Calculated properties

compound; symmetry; functional; remark; result
V2BC; Cmcm, no. 63; r2SCAN; -; "ωp,mid/ωp,max (principal values) 1; α_sol (flat surface) 43 %; visible light transmittance of a film 10 nm thick 24 %; plasmonic figure of merit −ε′/ε″ at 633 nm 0.08; reflectance at 633 nm 58 %; absolute reflectance anisotropy between polarizations at 633 nm 2 points"
wurtzite-stannite SnHgAg2Se4; -; r2SCAN+rVV10; only rough, in a semimetal; ωp,mid/ωp,max (principal values) 0.55
Hf2Ge; I4/mcm, no. 140; r2SCAN; -; "ωp,mid/ωp,max (principal values) 0.55; α_sol (flat surface) 48 %; visible light transmittance of a film 10 nm thick 29 %; plasmonic figure of merit −ε′/ε″ at 633 nm 0.00; reflectance at 633 nm 47 %; absolute reflectance anisotropy between polarizations at 633 nm 4 points"
GaPdSr2; R3m, no. 160; r2SCAN; -; "ωp,mid/ωp,max (principal values) 1; α_sol (flat surface) 34 %; visible light transmittance of a film 10 nm thick 58 %; plasmonic figure of merit −ε′/ε″ at 633 nm 1.35; reflectance at 633 nm 64 %; absolute reflectance anisotropy between polarizations at 633 nm 32 points"
MnPt2Si; Pmmm, no. 47; r2SCAN; -; "ωp,mid/ωp,max (principal values) 0.66; α_sol (flat surface) 41 %; visible light transmittance of a film 10 nm thick 27 %; plasmonic figure of merit −ε′/ε″ at 633 nm 0.28; reflectance at 633 nm 57 %; absolute reflectance anisotropy between polarizations at 633 nm 15 points"
ZnNd2Si3; Imm2, no. 44; r2SCAN; -; "ωp,mid/ωp,max (principal values) 0.87; α_sol (flat surface) 44 %; visible light transmittance of a film 10 nm thick 24 %; plasmonic figure of merit −ε′/ε″ at 300 nm 0.00; reflectance at 300 nm 44 %; absolute reflectance anisotropy between polarizations at 300 nm 12 points"
Au4Ta; I4/mmm, no. 139; r2SCAN; -; "ωp,mid/ωp,max (principal values) 1; α_sol (flat surface) 34 %; visible light transmittance of a film 200 nm thick 0.00 %; plasmonic figure of merit −ε′/ε″ at 555 nm 0.63; reflectance at 555 nm 60 %; absolute reflectance anisotropy between polarizations at 555 nm 4 points"
GaPdBa; P2_13, no. 198; r2SCAN; -; "ωp,mid/ωp,max (principal values) 1; α_sol (flat surface) 49 %; visible light transmittance of a film 10 nm thick 27 %; plasmonic figure of merit −ε′/ε″ at 633 nm 0.00; reflectance at 633 nm 52 %; absolute reflectance anisotropy between polarizations at 633 nm 0 points"
Zr6P2N; P-62m, no. 189; r2SCAN; -; "ωp,mid/ωp,max (principal values) 0.51; α_sol (flat surface) 43 %; visible light transmittance of a film 10 nm thick 20 %; plasmonic figure of merit −ε′/ε″ at 633 nm 0.00; reflectance at 633 nm 56 %; absolute reflectance anisotropy between polarizations at 633 nm 1 points"
SnPd5Mg2; Pbam, no. 55; r2SCAN; -; "ωp,mid/ωp,max (principal values) 0.98; α_sol (flat surface) 35 %; visible light transmittance of a film 10 nm thick 25 %; plasmonic figure of merit −ε′/ε″ at 633 nm 0.62; reflectance at 633 nm 67 %; absolute reflectance anisotropy between polarizations at 633 nm 6 points"
Bi3Sr6O; Cmc2_1, no. 36; r2SCAN+rVV10; -; "ωp,mid/ωp,max (principal values) 0.56; α_sol (flat surface) 73 %; visible light transmittance of a film 10 nm thick 47 %; plasmonic figure of merit −ε′/ε″ at 633 nm 0.00; reflectance at 633 nm 31 %; absolute reflectance anisotropy between polarizations at 633 nm 4 points"
LiY4Al3; I4/mmm; r2SCAN; -; "ωp,mid/ωp,max (principal values) 0.72; α_sol (flat surface) 45 %; visible light transmittance of a film 10 nm thick 22 %; plasmonic figure of merit −ε′/ε″ at 633 nm 0.08; reflectance at 633 nm 59 %; absolute reflectance anisotropy between polarizations at 633 nm 9 points"